According to r²SCAN, P42/nmc-phase HfO₂ with 12.5% Al and 6.25% Ti cation substitution, compensated by vacancies on 3.12% of the O sites (fully relaxed Hf₂₆Al₄Ti₂O₆₂ supercell, one special quasi-random structure) (remark: the same calculation in r2SCAN+rVV10 missed its lab check; the tetragonal cell is distorted, and is tetragonal only on average) has a one third of the trace of the static dielectric tensor at fixed strain of 27.1, a smallest principal component of the clamped static dielectric tensor of 19.3, an intermediate principal static dielectric constant at constant strain of 28.8 and a largest principal static εr at constant strain of 33.1.
At the LDA level, Mg-doped, O-deficient tetragonal Hf₀.₅Zr₀.₅O₂ (P42/nmc) with Mg on 3.12% of cation sites and compensating vacancies on 1.56% of O sites (in-plane lattice fixed to the polar phase's (001) plane at -1% biaxial strain, most stable orientation of this phase, one Zr₁₆Hf₁₅MgO₆₃ special quasirandom structure) (remark: the same calculation in r2SCAN+rVV10 missed its lab check) shows a one third of the trace of the static dielectric tensor at fixed strain of 43.0, a static κ normal to the film at fixed strain, in-plane fourfold axis of 56.9, a smallest principal component of the clamped static dielectric tensor of 19.8, an intermediate principal static dielectric constant at constant strain of 51.5 and a largest principal static εr at constant strain of 57.7.
According to r²SCAN, monoclinic (P21/c) HfO2 with Mg on 6.25% of the cation sites and compensating vacancies on 3.12% of the O sites (stress-free, one quasi-random Hf30Mg2O62 cell) has a one third of the trace of the static dielectric tensor at fixed strain of 16.9, a smallest principal component of the clamped static dielectric tensor of 14.6, an intermediate principal static dielectric constant at constant strain of 17.5 and a largest principal static εr at constant strain of 18.5.
According to r2SCAN+rVV10, polar orthorhombic (Pca21) HfO2 with Al on 6.25% of the cation sites and Nb on 6.25% of the cation sites (stress-free, one quasi-random Hf28Al2Nb2O64 cell) has a one third of the trace of the static dielectric tensor at fixed strain of 22.2, a clamped static relative permittivity along a (long axis) of 18.9, a b-axis static k value at fixed strain of 24.2 and a static dielectric constant along the polar c axis at fixed strain of 23.6.